| Compound | Space group | Case | Functional | Mean distance from Ga to its 5 nearest neighbours [Å] | Mean distance from Si to its 5 nearest neighbours [Å] |
|---|---|---|---|---|---|
| GaIrSi | P2/m | 1:1 superlattice | r²SCAN | 2.552 | 2.547 |